Calculated properties

formula; space group; functional; remark; result
TcNd₂N₃; Immm, #71; r2SCAN meta-GGA; -; "equilibrium crystal shape (ECS) elongation 1.1; flatness of the Wulff polyhedron 1.029; Wulff area fraction of the main facet family 27 %; weighted surface energy of the Wulff shape 1.40 J m⁻²"
ZrHfAs; Pnma, #62; r2SCAN meta-GGA; -; "equilibrium crystal shape (ECS) elongation 1.08; flatness of the Wulff polyhedron 1.05; Wulff area fraction of the main facet family 32 %; weighted surface energy of the Wulff shape 1.707 J m⁻²; E_form (5 nm NP) -0.718 eV atom⁻¹; sphericity of the Wulff shape 0.95"
antiperovskite AlTi₃N; -; r2SCAN meta-GGA; -; "equilibrium crystal shape (ECS) elongation 1; flatness of the Wulff polyhedron 1; Wulff area fraction of the main facet family 69 %; weighted surface energy of the Wulff shape 1.951 J m⁻²; E_form (5 nm NP) -0.809 eV atom⁻¹; sphericity of the Wulff shape 0.91"
Zr3TiO8; I-42m; r²SCAN+rVV10; -; "equilibrium crystal shape (ECS) elongation 1; flatness of the Wulff polyhedron 1.079; Wulff area fraction of the main facet family 35 %; weighted surface energy of the Wulff shape 1.64 J m⁻²; E_form (5 nm NP) -3.540 eV atom⁻¹; sphericity of the Wulff shape 0.96"
Zr₄ScN₄; I4/m, #87; r2SCAN meta-GGA; -; "equilibrium crystal shape (ECS) elongation 1; flatness of the Wulff polyhedron 1.03; Wulff area fraction of the main facet family 60 %; weighted surface energy of the Wulff shape 1.607 J m⁻²; E_form (5 nm NP) -1.589 eV atom⁻¹; sphericity of the Wulff shape 0.82"
Ba3Lu4O9; R3; r2SCAN meta-GGA; -; "equilibrium crystal shape (ECS) elongation 1.04; sphericity of the Wulff shape 0.921"
CaGe₂O₅; P1̄, #2; r²SCAN+rVV10; -; "equilibrium crystal shape (ECS) elongation 1.16; flatness of the Wulff polyhedron 1.55; Wulff area fraction of the main facet family 29 %; weighted surface energy of the Wulff shape 1.25 J m⁻²; E_form (5 nm NP) -2.232 eV atom⁻¹; sphericity of the Wulff shape 0.887"
Zn₅Cu₂Rh; I4/mmm, #139; r²SCAN+rVV10; -; "equilibrium crystal shape (ECS) elongation 1.02; flatness of the Wulff polyhedron 1; weighted surface energy of the Wulff shape 1.60 J m⁻²; E_form (5 nm NP) -0.080 eV atom⁻¹; sphericity of the Wulff shape 0.93"
GaNiSc; C2/m, #12; r2SCAN meta-GGA; -; "equilibrium crystal shape (ECS) elongation 1.07; flatness of the Wulff polyhedron 1.201; Wulff area fraction of the main facet family 26 %; weighted surface energy of the Wulff shape 1.47 J m⁻²; E_form (5 nm NP) -0.439 eV atom⁻¹; sphericity of the Wulff shape 0.93"
Zn₂Pt₂Ca₃P₄; P3̄m1, #164; r2SCAN meta-GGA; -; "equilibrium crystal shape (ECS) elongation 1; flatness of the Wulff polyhedron 1.438; Wulff area fraction of the main facet family 49 %; weighted surface energy of the Wulff shape 0.77 J m⁻²; E_form (5 nm NP) -0.939 eV atom⁻¹; sphericity of the Wulff shape 0.89"
B2 RuTi; -; r2SCAN meta-GGA; -; "equilibrium crystal shape (ECS) elongation 1; flatness of the Wulff polyhedron 1; Wulff area fraction of the main facet family 46 %; weighted surface energy of the Wulff shape 2.92 J m⁻²; E_form (5 nm NP) -0.515 eV atom⁻¹; sphericity of the Wulff shape 0.97"
AgPSe; Pnma, #62; r²SCAN+rVV10; -; "equilibrium crystal shape (ECS) elongation 1.06; flatness of the Wulff polyhedron 1.062; Wulff area fraction of the main facet family 40 %; weighted surface energy of the Wulff shape 0.39 J m⁻²; E_form (5 nm NP) 0.014 eV atom⁻¹; sphericity of the Wulff shape 0.87"
Mo₂VNbB₄; Amm2, #38; r2SCAN meta-GGA; -; "equilibrium crystal shape (ECS) elongation 1.05; flatness of the Wulff polyhedron 1.01; Wulff area fraction of the main facet family 51 %; weighted surface energy of the Wulff shape 3.136 J m⁻²; E_form (5 nm NP) -0.442 eV atom⁻¹; sphericity of the Wulff shape 0.94"
six-layer hexagonal RuBaO₃; -; r2SCAN meta-GGA; -; "equilibrium crystal shape (ECS) elongation 1.27; flatness of the Wulff polyhedron 1; Wulff area fraction of the main facet family 71 %; weighted surface energy of the Wulff shape 1.08 J m⁻²; E_form (5 nm NP) -1.929 eV atom⁻¹; sphericity of the Wulff shape 0.94"
Bi₂NiTi₄; I4/mcm, #140; r2SCAN meta-GGA; -; "equilibrium crystal shape (ECS) elongation 1.62; flatness of the Wulff polyhedron 1; Wulff area fraction of the main facet family 68 %; weighted surface energy of the Wulff shape 0.99 J m⁻²; E_form (5 nm NP) -0.171 eV atom⁻¹"
Ta₂ZrC₃; P3̄m1, #164; r2SCAN meta-GGA; -; "equilibrium crystal shape (ECS) elongation 1; flatness of the Wulff polyhedron 1; Wulff area fraction of the main facet family 100 %; weighted surface energy of the Wulff shape 1.73 J m⁻²; E_form (5 nm NP) -0.640 eV atom⁻¹; sphericity of the Wulff shape 0.81"
Hf₃B₃C; Cmcm, #63; r²SCAN+rVV10; -; "equilibrium crystal shape (ECS) elongation 1.04; flatness of the Wulff polyhedron 1.03; weighted surface energy of the Wulff shape 2.77 J m⁻²; E_form (5 nm NP) -0.739 eV atom⁻¹; sphericity of the Wulff shape 0.88"
Ga₃Fe₅; Cmmm, #65; r2SCAN meta-GGA; -; "equilibrium crystal shape (ECS) elongation 1.06; flatness of the Wulff polyhedron 1.02; Wulff area fraction of the main facet family 61 %; weighted surface energy of the Wulff shape 1.593 J m⁻²; E_form (5 nm NP) 0.070 eV atom⁻¹; sphericity of the Wulff shape 0.93"
LiCuIn2Te4; I-4; r²SCAN+rVV10; -; "equilibrium crystal shape (ECS) elongation 1.15; flatness of the Wulff polyhedron 1; Wulff area fraction of the main facet family 47 %; weighted surface energy of the Wulff shape 0.468 J m⁻²; E_form (5 nm NP) -0.415 eV atom⁻¹; sphericity of the Wulff shape 0.93"
MoSc₂; P4/nmm, #129; r2SCAN meta-GGA; -; "equilibrium crystal shape (ECS) elongation 1; flatness of the Wulff polyhedron 1.5; Wulff area fraction of the main facet family 35 %; weighted surface energy of the Wulff shape 1.38 J m⁻²; E_form (5 nm NP) 0.288 eV atom⁻¹; sphericity of the Wulff shape 0.91"
Bi₁₃O₂₀; I23, #197; r²SCAN+rVV10; with most of the surface rearranged; "equilibrium crystal shape (ECS) elongation 1; flatness of the Wulff polyhedron 1; weighted surface energy of the Wulff shape 0.63 J m⁻²; E_form (5 nm NP) -1.227 eV atom⁻¹; sphericity of the Wulff shape 0.96"
SnLiTe₂; C2/c, #15; r²SCAN+rVV10; -; "equilibrium crystal shape (ECS) elongation 1.08; flatness of the Wulff polyhedron 1.02; Wulff area fraction of the main facet family 31 %; weighted surface energy of the Wulff shape 0.393 J m⁻²; E_form (5 nm NP) -0.481 eV atom⁻¹; sphericity of the Wulff shape 0.93"
CrGa₂Te₄; P3̄m1, #164; r²SCAN+rVV10; -; "equilibrium crystal shape (ECS) elongation 1; flatness of the Wulff polyhedron 2.7; Wulff area fraction of the main facet family 55 %; weighted surface energy of the Wulff shape 0.27 J m⁻²; E_form (5 nm NP) -0.298 eV atom⁻¹; sphericity of the Wulff shape 0.78"
InCoLa₄; C2/m, #12; r²SCAN+rVV10; -; "equilibrium crystal shape (ECS) elongation 1.04; flatness of the Wulff polyhedron 1.09; Wulff area fraction of the main facet family 29 %; weighted surface energy of the Wulff shape 0.90 J m⁻²; E_form (5 nm NP) -0.049 eV atom⁻¹; sphericity of the Wulff shape 0.94"